Calculated properties

## rhenium cluster containing 3 atoms, supported on tungsten(110), most stable isomer lying flat on the surface
r2SCAN+rVV10 results
shortest Re-Re distance within the cluster: 2.56 Å
shortest distance to a surface W atom: 2.42 Å
net Bader charge on the cluster: -1.33 e
net Hirshfeld spin moment on the cluster: 0.0 μB
adhesion energy against the free cluster frozen in this shape (positive if bound): 16.56 eV